Calculated properties

polar orthorhombic Hf₀.₅Zr₀.₅O₂ (space group 29) with a cation-site Te fraction of 6.25%, stress-free, one quasi-random Hf15Zr15Te2O64 cell, uniform polarization reversal through the tetragonal structure / r²SCAN (remark: not checked against measurements) / polarisation switching barrier 76.0 meV per formula unit / total energy change on polarization reversal with the dopant configuration frozen 3.3 meV per formula unit / half of the polarisation reversal 2P_s along the c-axis 48.0 μC/cm²
surface reaction Ni(C₂H₄)Cl_ads → NiCl_ads + C₂H₄_ads at the Al/Ni-terminated (110) surface of NiAl / RPBE//rev-vdW-DF2 (remark: this method puts whole depositions too far uphill) / reaction energy relative to isolated adsorbed species, without coadsorbate interactions 0.82 eV
[Ru(C₆H₁₅NO₃)(H₂O)₃]³⁺(aq), octahedral, doublet, ligand bound by 2 alcohol OH and 1 amine N, protonated at alcohol O and coordinated alcohol O ×2; ligand, in any protonation state: triethanolamine / B3LYP-D4/C-PCM with no outer waters / shortest bond length from Ru to the ligand's alcohol OH 2.002 Å / longest bond length from Ru to the ligand's alcohol OH 2.017 Å / Ru–N coordination bond length for the ligand's amine group 2.136 Å / shortest bond distance between ruthenium and an aqua ligand 2.052 Å / longest Ru–OH2 bond length 2.137 Å
hydroxylated α-Al2O3(0001), with 15.3 bridging OH per nm², after replacing 10.2 OH per nm² by Br, 1.37 nm² cell / r2SCAN+rVV10 (remark: a rebuilt layer, which a real surface needn't reach) / back bonds broken per computational cell 10
m-HfO₂ (1̄01) slab in vacuum (P21/c, 8 cation layers), with 2 H2O taken up on each face per 35 Å² cell / r2SCAN on r2SCAN+rVV10 geometries (remark: the same calculation in r2SCAN+rVV10 missed its lab check) / E_surf (mean of both faces, relative to the crystal and free H2O at 0 K) 0.12 J m-2 / reaction energy per H₂O taken up by the bare film (negative if exothermic) -1.616 eV
polar orthorhombic HfO₂ (space group Pca2_1) with 3.12% of the cations replaced by Sc and 3.12% by Nb, stress-free, one quasi-random Hf30ScNbO64 cell, uniform polarization reversal with the polar and spacer layers swapping roles / r2SCAN+rVV10 (remark: not checked against measurements) / total energy change on polarization reversal with the dopant configuration frozen -0.1 meV per formula unit / half of the polarisation reversal 2P_s along the c-axis 54.0 μC/cm²
t-ZrO₂ (space group P42/nmc) with 3.12% Si on cation sites and 1.56% uncompensated V_O per O site, stress-free, one quasi-random Zr31SiO63 cell / r2SCAN+rVV10 / mean Born effective charge on Si atoms 3.74 e / mean Born effective charge on Zr atoms 5.39 e / mean Born effective charge on O atoms -2.71 e
koutekite (Cu₅As₂), r2SCAN structure, axes c < a < b / HSE06 + Boltzmann transport with a constant mean free path (remark: not checked against measurements) / three-axis-averaged transverse orbital Δρ/ρ(0) at Bℓ = 100 T nm (ℓ the mean free path) 2.6 % / three-axis-averaged transverse orbital Δρ/ρ(0) at Bℓ = 1000 T nm (ℓ the mean free path) 63 % / longitudinal orbital MR (three-axis average, field × mean free path = 100 T nm) 1.9 % / longitudinal orbital MR (three-axis average, field × mean free path = 1000 T nm) 38 %
F on O's site in amorphous In-Zn oxide (In:Zn = 2:1), at an O site originally bonded to Zn at 2.07 Å, Zn at 2.10 Å, In at 2.17 Å, In at 2.32 Å, Fermi level at the conduction band minimum, against ½F2 and ½O2 / HISS (remark: a learned potential made the glass; not checked against measurements; one site in one model) / defect formation energy E^f[X^q] for q = +1 -1.56 eV
porous methylated silica glass (SiCOH) containing two CH3 groups per three Si (modeled by Si₂₇C₁₈O₄₅H₅₄), reaction Si-CH3 + H2 → Si-H + CH4 of one molecule with one Si-CH3 bond, at one 1.84 Å bond picked as typical, with the attacked Si bonded to 3 O and 1 C, and the leaving C to 3 H and 1 Si at angles of 111°, 111° and 112° to the bond, in the product / r2SCAN+rVV10 (remark: the glass is a bond-switching model) / distance of the molecule's attacking hydrogen atom from the attacked silicon atom 1.47 Å
single tungsten solute atom on a substitutional site 2.2 Å below the (110) surface of tantalum / BEEF-vdW on rescaled rev-vdW-DF2 geometries (remark: the same calculation in rev-vdW-DF2 missed its lab check on pure metals) / W-for-Ta substitution energy vs. solid tungsten and tantalum -0.14 eV / segregation energy ΔE_seg referenced to a like site 4.6 Å beneath the surface (negative values favour this site) 0.06 eV
amorphous phase of In-Ga-Zn-O with 1:1:4 cation stoichiometry, Zn atom (bonded to 4 O; 2.64 Å from the defect) at an O vacancy holding two H (charge +2; as one H on metal and a hydroxyl; the missing O was bonded to 4 Zn; nearest metals Zn at 2.0 Å, Zn at 2.3 Å, Zn at 2.3 Å, Zn at 2.3 Å and Zn at 3.5 Å) / LAK on r2SCAN geometries (remark: such values missed their lab check; a learned potential made the glass) / nuclear quadrupole coupling constant C_Q of ⁶⁷Zn 25.3 MHz